formula & system & functional & remark & log10 of the forward rate constant in s⁻¹ (200 °C) & log10 of the forward rate constant in s⁻¹ (300 °C) & log10 of the forward rate constant in s⁻¹ (400 °C) \\
\hline
reaction Rh(cod)(Cp)* → Rh(cod)* + (Cp)* on Rh(111) precovered with 1.3 (Cp) per nm² & 1.57 nm² cell, cod: 1,5-cyclooctadiene & harmonic transition-state theory on RPBE//rev-vdW-DF2 & the path may rise further; only an estimate, as no saddle converged; may be too fast, as any rise to the separated fragments isn't counted; the reactant is unbound in this method, so this means little & 8.0 & 8.8 & 9.4 \\